harmonic transition-state theory on optB88-vdW//rev-vdW-DF2 gives the reaction Ru(acac)3* → Ru(CH<sub>3</sub>C(O)CHC(CH<sub>2</sub>)O)(acac)2* + H* on Ru(10-15) precovered with 4.1 CH<sub>3</sub> per nm² (1.69 nm² cell, acac: acetylacetonate) (remark: the same calculation in rev-vdW-DF2 missed its lab check on clean surfaces' barriers; any barrier to entering the layer is left out; may be too fast, as any rise to the separated fragments isn't counted) a log10 of the reactive sticking coefficient at 300 °C, neglecting site blocking by the layer of 0.0. harmonic transition-state theory on rev-vdW-DF2 predicts that the reaction Rh(acac)3* → Rh(acac)2* + acac* on Rh(211) precovered with 5.6 NH per nm² (1.78 nm² cell, acac: acetylacetonate) (remark: this method missed its lab check on clean surfaces' barriers; any barrier to entering the layer is left out; DFT didn't follow the whole path; may be too fast, as any rise to the separated fragments isn't counted) has a log10 of the reactive sticking coefficient at 300 °C, neglecting site blocking by the layer of -7.8. harmonic transition-state theory on r²SCAN+rVV10//rev-vdW-DF2 predicts that HCOOH* dissociation into COOH* + H* on the Mo(110) surface at an acac coverage of 2.3 nm⁻² (1.75 nm² cell, acac: acetylacetonate) (remark: the same calculation in rev-vdW-DF2 missed its lab check on clean surfaces' barriers; the layer has a lower arrangement that the search missed; any barrier to entering the layer is left out; the saddle is mainly another motion than the bond's breaking) has a log10 of the reactive sticking coefficient at 300 °C, neglecting site blocking by the layer of 0.0. harmonic transition-state theory on r²SCAN+rVV10//rev-vdW-DF2 gives the breakup of surface-bound Ir(CH<sub>2</sub>CHCH<sub>2</sub>)(CO)<sub>3</sub> into adsorbed Ir(CO)<sub>3</sub> and CH<sub>2</sub>CHCH<sub>2</sub> fragments on the (211) face of iridium already carrying 7.7 NH per square nanometer (supercell area of 1.82 nm²) (remark: the same calculation in rev-vdW-DF2 missed its lab check on clean surfaces' barriers; the barrier may be far too high, as the path may not begin at the reactant's lowest pose; may be too fast, as any rise to the separated fragments isn't counted) a log10 of the reactive sticking coefficient at 300 °C, neglecting site blocking by the layer of 0.0.